Computed values

Li on Ga's site next to Mn on Ga's site in wurtzite GaN (P63mc) (charge -2, Cs symmetry) was studied in RPBE at r2SCAN's lattice, where its mean distance from Li to 3 N neighbours (for the defect's Li) equals 1.993 Å.